| Compound | Symmetry | Functional | Result |
|---|---|---|---|
| trigonal Sr-Pd-Cu compound Sr3Pd2Cu | P-3m1, trigonal | r2SCAN | principal plasma energy ratio ħω_p,mid/ħω_p,max 1; integrated solar absorptance A_sol of an optically flat surface 44 %; daylight transmittance at a film thickness of 10 nm 35 %; localised surface plasmon Q factor (−ε1/ε2) for 633 nm light 0.39; reflectivity R(λ = 633 nm) 58 %; absolute reflectance anisotropy between polarizations at 633 nm 0 points |
| tetragonal YSe2 (yttrium diselenide) | P4/nmm, tetragonal | r2SCAN | principal plasma energy ratio ħω_p,mid/ħω_p,max 1; integrated solar absorptance A_sol of an optically flat surface 47 %; localised surface plasmon Q factor (−ε1/ε2) for 1064 nm light 5.83; reflectivity R(λ = 1064 nm) 72 %; absolute reflectance anisotropy between polarizations at 1064 nm 69 points |
| monoclinic magnesium titanium tantalum nitride MgTiTaN3 | C2/m, monoclinic | r2SCAN | principal plasma energy ratio ħω_p,mid/ħω_p,max 0.95; integrated solar absorptance A_sol of an optically flat surface 43 %; daylight transmittance at a film thickness of 200 nm 0.00 %; localised surface plasmon Q factor (−ε1/ε2) for 555 nm light 0.72; reflectivity R(λ = 555 nm) 45 %; absolute reflectance anisotropy between polarizations at 555 nm 33 points |
| β-molybdenum diboride | R-3m, rhombohedral | r2SCAN | principal plasma energy ratio ħω_p,mid/ħω_p,max 0.75; integrated solar absorptance A_sol of an optically flat surface 43 %; daylight transmittance at a film thickness of 10 nm 28 %; localised surface plasmon Q factor (−ε1/ε2) for 350 nm light 0.00; reflectivity R(λ = 350 nm) 41 %; absolute reflectance anisotropy between polarizations at 350 nm 17 points |
| MgAuGa | P4/nmm | r2SCAN | principal plasma energy ratio ħω_p,mid/ħω_p,max 1; integrated solar absorptance A_sol of an optically flat surface 26 %; daylight transmittance at a film thickness of 10 nm 31 %; localised surface plasmon Q factor (−ε1/ε2) for 300 nm light 1.10; reflectivity R(λ = 300 nm) 64 %; absolute reflectance anisotropy between polarizations at 300 nm 3 points |
| ZnHf2S4 | P-3m1 | r2SCAN | principal plasma energy ratio ħω_p,mid/ħω_p,max 1; integrated solar absorptance A_sol of an optically flat surface 61 %; daylight transmittance at a film thickness of 10 nm 80 %; localised surface plasmon Q factor (−ε1/ε2) for 633 nm light 0.00; reflectivity R(λ = 633 nm) 16 %; absolute reflectance anisotropy between polarizations at 633 nm 6 points |
| L12 ZrIr3 | Pm-3m | r2SCAN | principal plasma energy ratio ħω_p,mid/ħω_p,max 1; integrated solar absorptance A_sol of an optically flat surface 39 %; daylight transmittance at a film thickness of 10 nm 23 %; localised surface plasmon Q factor (−ε1/ε2) for 633 nm light 0.00; reflectivity R(λ = 633 nm) 53 %; absolute reflectance anisotropy between polarizations at 633 nm 0 points |
| orthorhombic In3SbTe2 (IST) | Immm, orthorhombic | r2SCAN+rVV10 | principal plasma energy ratio ħω_p,mid/ħω_p,max 0.93; integrated solar absorptance A_sol of an optically flat surface 41 %; localised surface plasmon Q factor (−ε1/ε2) for 350 nm light 0.47; reflectivity R(λ = 350 nm) 58 %; absolute reflectance anisotropy between polarizations at 350 nm 4 points |
| Ca4TlPb3 | P4/mmm | r2SCAN | principal plasma energy ratio ħω_p,mid/ħω_p,max 1; integrated solar absorptance A_sol of an optically flat surface 25 %; daylight transmittance at a film thickness of 10 nm 56 %; localised surface plasmon Q factor (−ε1/ε2) for 800 nm light 2.51; reflectivity R(λ = 800 nm) 86 %; absolute reflectance anisotropy between polarizations at 800 nm 5 points |
| hexagonal Mg-Pt-Sn compound MgPtSn | P-62m, hexagonal | r2SCAN | principal plasma energy ratio ħω_p,mid/ħω_p,max 0.82; integrated solar absorptance A_sol of an optically flat surface 34 %; daylight transmittance at a film thickness of 10 nm 30 %; localised surface plasmon Q factor (−ε1/ε2) for 633 nm light 0.59; reflectivity R(λ = 633 nm) 67 %; absolute reflectance anisotropy between polarizations at 633 nm 7 points |
| SrCo12B6 | R-3m | r2SCAN | principal plasma energy ratio ħω_p,mid/ħω_p,max 1; integrated solar absorptance A_sol of an optically flat surface 39 %; daylight transmittance at a film thickness of 10 nm 23 %; localised surface plasmon Q factor (−ε1/ε2) for 633 nm light 0.17; reflectivity R(λ = 633 nm) 58 %; absolute reflectance anisotropy between polarizations at 633 nm 1 points |
| monoclinic hafnium molybdenum carbide Hf2Mo2C3 | C2/m, monoclinic | r2SCAN | principal plasma energy ratio ħω_p,mid/ħω_p,max 0.85; integrated solar absorptance A_sol of an optically flat surface 48 %; daylight transmittance at a film thickness of 10 nm 22 %; localised surface plasmon Q factor (−ε1/ε2) for 633 nm light 0.00; reflectivity R(λ = 633 nm) 48 %; absolute reflectance anisotropy between polarizations at 633 nm 7 points |